First-principles data

We ran DFT-PBE on neutral platinum on the silicon site in Sc2Pt3Si2 in Pbam (supercell size: 28 atoms, reference: pure elements) and found that its defect formation energy is 1.9 eV. When a neutral zirconium vacancy in HfZrO4 in P-4m2 (supercell size: 24 atoms, reference: pure elements) is calculated with MACE-MPA-0+D3(BJ) (machine-learned potential), the defect formation energy is 16.1 eV. We ran DFT-r2SCAN on a neutral Si interstitial in Co4NiSi10 in P-1 (30-atom cell, from the pure elements) (remark: doubtful: it includes the strain energy of another functional's geometry) and found that its defect formation energy is 2.4 eV. We ran PET-OMat-S (machine-learned potential) on neutral nickel on the silicon site in ScNi2Si2 in I4/mmm (supercell size: 25 atoms, reference: pure elements) and found that its defect formation energy is 1.3 eV. When a neutral In vacancy in Na2Li4InSb in R-3m (32-atom cell, from the pure elements) is calculated with DFT-PBEsol (remark: doubtful), the defect formation energy is 1.0 eV. When a neutral S vacancy in zinc-blende ZnS in F-43m (32-atom cell, Zn-rich) is calculated with PET-OMat-S (machine-learned potential), the defect formation energy is 2.0 eV. We ran DFT-r2SCAN on a neutral Ta vacancy in TaWSi4 in Cmmm (36-atom cell, from the pure elements) and found that its defect formation energy is 4.1 eV. We ran DFT-PBE on a neutral B vacancy in AlB2P3 in Cmc21 (72-atom cell, from the pure elements) (remark: doubtful) and found that its defect formation energy is 3.3 eV. When neutral tantalum on the tungsten site in TaWS2Se2 in P3m1 (supercell size: 24 atoms, reference: pure elements) is calculated with PBE+rVV10L (remark: doubtful: it includes the strain energy of another functional's geometry), the defect formation energy is -0.8 eV. We ran DFT-r2SCAN on a neutral In-on-Al antisite (next to 2 As, 2 P and 2 Sb) in Al3InPAs2Sb in Amm2 (32-atom cell, from the pure elements) and found that its defect formation energy is 0.6 eV. We ran PBE+D3(BJ) on neutral phosphorus on the gallium site in zinc-blende GaP in F-43m (supercell of 32 atoms, under phosphorus-rich conditions) (remark: doubtful: it includes the strain energy of another functional's geometry) and found that its defect formation energy is 2.0 eV. We ran DFT-r2SCAN on a neutral interstitial hydrogen atom in Hf2Zr2TiN5 in R3m (supercell size: 40 atoms, reference: pure elements) and found that its defect formation energy is 1.4 eV.